Calculated properties

BaLi3 (Fm-3m) was studied in DFT (PBEsol), where its average volume per atom equals 32.7 Å3/atom.

YScN2 (P3m1) was studied in DFT (PBEsol), where its theoretical min. direct gap equals 1.931 eV.

Within DFT (PBEsol), orthorhombic ZrNbC₂ (Pmmn) (2/2 superlattice) is found to have an average distance from Nb to its 6 nearest neighbors of 2.252 angstrom.

alpha-Ti (P63/mmc) was studied in DFT (PBEsol), where its elastic stiffness coefficient c13 equals 82.41 GPa, its elastic stiffness coefficient c33 equals 200.3 GPa, its elastic stiffness coefficient c44 equals 41.81 GPa, its Poisson's ratio (Voigt–Reuss–Hill average) equals 0.333, its vL (polycrystal) equals 6.120 km s⁻¹ and its isotropic aggregate VS equals 3.065 km s⁻¹. In the lab, it shows a C13 of 69 GPa (hcp), a C33 of 181 GPa (hcp), a C44 of 46.5 GPa (α (hcp), single crystal, 298 K), a Poisson's ratio of 0.33 (alpha, hcp, commercially pure), a longitudinal speed of sound of 6130 m/s (293 K) and a transverse speed of sound of 3.182 km/s (293 K).